DFT results

gaseous La(OH)2⁻, singlet, anion of: dihydroxolanthanum
functional: ωB97X-D3(BJ)
Hirshfeld charge q(La): -0.24 e
partial charge per OH ligand by Hirshfeld partitioning: -0.38 e

gaseous LaCl3(NH3)⁺, doublet, cation of: amminetrichlorolanthanum
functional: ωB97X-D3(BJ)
Hirshfeld charge q(La): 1.02 e
algebraically smallest Hirshfeld charge of an individual chlorine atom: -0.24 e
most positive stockholder (Hirshfeld) charge of any Cl atom: -0.04 e
sum of Hirshfeld atomic charges over the NH3 ligand: 0.30 e
Hirshfeld ρ$_s$(La): 0.01
least positive Hirshfeld spin population of any chlorine atom: 0.00

gaseous La(tBu)Cl2⁺, doublet, rearranged, cation of: (tert-butyl)dichlorolanthanum
functional: ωB97X-D3(BJ)
Hirshfeld charge q(La): 1.00 e
per-atom Cl Hirshfeld charge: -0.25 e
Hirshfeld ρ$_s$(La): 0.13
Hirshfeld N$_α$ − N$_β$ for each Cl atom: 0.00

gaseous LaBr2(NH2)⁻, doublet, anion of: amidodibromolanthanum
functional: ωB97X-D3(BJ)
Hirshfeld charge q(La): 0.19 e
per-atom Br Hirshfeld charge: -0.42 e
Hirshfeld partial charge on the amido ligand: -0.35 e
Hirshfeld ρ$_s$(La): 0.95
Hirshfeld N$_α$ − N$_β$ for each Br atom: 0.02
Hirshfeld spin density on the amido ligand: 0.02

gaseous LaCl2(OiPr)⁻, doublet, anion of: dichloro(isopropoxo)lanthanum
functional: ωB97X-D3(BJ)
Hirshfeld charge q(La): 0.25 e
per-atom Cl Hirshfeld charge: -0.43 e
total Hirshfeld charge of the OCH(CH₃)₂ fragment: -0.39 e
Hirshfeld ρ$_s$(La): 0.95
Hirshfeld N$_α$ − N$_β$ for each Cl atom: 0.01
spin population on the O-i-Pr fragment from Hirshfeld analysis: 0.02

gaseous LaO⁻, singlet, anion of: lanthanum monoxide
functional: ωB97X-D3(BJ)
remark: the ion may have a lower form
Hirshfeld charge q(La): -0.34 e
Hirshfeld charge q(O): -0.66 e

gaseous LaF2⁻, singlet, anion of: lanthanum difluoride
functional: ωB97X-D3(BJ)
remark: the ion may have a lower form
Hirshfeld charge q(La): -0.16 e
per-atom F Hirshfeld charge: -0.42 e

gaseous LaI2(OH)⁺, doublet, rearranged, cation of: hydroxodiiodolanthanum
functional: ωB97X-D3(BJ)
Hirshfeld charge q(La): 1.11 e
per-atom I Hirshfeld charge: 0.06 e
Hirshfeld ρ$_s$(La): 0.01
Hirshfeld N$_α$ − N$_β$ for each I atom: 0.49

gaseous La(SiH3)Cl2, name: dichloro(silyl)lanthanum
functional: ωB97X-D3(BJ)
Hirshfeld charge q(La): 0.91 e
Hirshfeld charge of the silyl group: -0.28 e
per-atom Cl Hirshfeld charge: -0.32 e

gaseous La(iPr-fmd)2⁺, singlet, cation of: bis(N,N'-diisopropylformamidinato)lanthanum
functional: ωB97X-D3(BJ)
Hirshfeld charge q(La): 1.06 e
Hirshfeld charge on each N,N'-diisopropylformamidinato ligand: -0.03 e

gaseous La(NH2)2, name: diamidolanthanum
functional: ωB97X-D3(BJ)
Hirshfeld charge q(La): 0.59 e
Hirshfeld partial charge of each amido group: -0.29 e
Hirshfeld ρ$_s$(La): 0.97
Hirshfeld spin on each NH2 group: 0.01

gaseous LaCl⁻, doublet, anion of: lanthanum monochloride
functional: ωB97X-D3(BJ)
Hirshfeld charge q(La): -0.58 e
Hirshfeld charge q(Cl): -0.42 e
Hirshfeld ρ$_s$(La): 0.99
Hirshfeld ρ$_s$(Cl): 0.01

gaseous LaCl3(NH3)⁻, doublet, anion of: amminetrichlorolanthanum
functional: ωB97X-D3(BJ)
Hirshfeld charge q(La): 0.19 e
algebraically smallest Hirshfeld charge of an individual chlorine atom: -0.43 e
most positive stockholder (Hirshfeld) charge of any Cl atom: -0.42 e
sum of Hirshfeld atomic charges over the NH3 ligand: 0.09 e
Hirshfeld ρ$_s$(La): 0.88
Hirshfeld N$_α$ − N$_β$ for each Cl atom: 0.01

gaseous La(OH)2⁺, singlet, cation of: dihydroxolanthanum
functional: ωB97X-D3(BJ)
Hirshfeld charge q(La): 1.48 e
partial charge per OH ligand by Hirshfeld partitioning: -0.24 e

gaseous LaCl2(NMe2), name: dichloro(dimethylamido)lanthanum
functional: ωB97X-D3(BJ)
Hirshfeld charge q(La): 0.94 e
per-atom Cl Hirshfeld charge: -0.36 e
Hirshfeld charge on the NMe2 ligand: -0.21 e

gaseous LaCl3(NCMe)⁻, doublet, anion of: (acetonitrile)trichlorolanthanum
functional: ωB97X-D3(BJ)
Hirshfeld charge q(La): 0.68 e
per-atom Cl Hirshfeld charge: -0.41 e
Hirshfeld charge on the acetonitrile ligand: -0.45 e
Hirshfeld ρ$_s$(La): 0.09
Hirshfeld N$_α$ − N$_β$ for each Cl atom: 0.01
Hirshfeld spin population on the acetonitrile ligand: 0.90

gaseous La(CF3)2⁻, triplet, rearranged, anion of: bis(trifluoromethyl)lanthanum
functional: ωB97X-D3(BJ)
Hirshfeld charge q(La): 0.33 e
Hirshfeld ρ$_s$(La): 1.10

gaseous LaI2, name: lanthanum diiodide
functional: ωB97X-D3(BJ)
Hirshfeld charge q(La): 0.51 e
per-atom I Hirshfeld charge: -0.26 e
Hirshfeld ρ$_s$(La): 0.95
Hirshfeld N$_α$ − N$_β$ for each I atom: 0.03

gaseous La(NH2)⁻, doublet, anion of: amidolanthanum
functional: ωB97X-D3(BJ)
Hirshfeld charge q(La): -0.61 e
Hirshfeld partial charge on the amido ligand: -0.38 e
Hirshfeld ρ$_s$(La): 0.98
Hirshfeld spin density on the amido ligand: 0.02

gaseous LaCl2(OiPr), name: dichloro(isopropoxo)lanthanum
functional: ωB97X-D3(BJ)
Hirshfeld charge q(La): 0.98 e
per-atom Cl Hirshfeld charge: -0.36 e
total Hirshfeld charge of the OCH(CH₃)₂ fragment: -0.26 e

gaseous LaCl3(SMe2), name: trichloro(dimethyl sulfide)lanthanum
functional: ωB97X-D3(BJ)
Hirshfeld charge q(La): 0.72 e
per-atom Cl Hirshfeld charge: -0.35 e
Hirshfeld charge on the dimethyl sulfide ligand: 0.32 e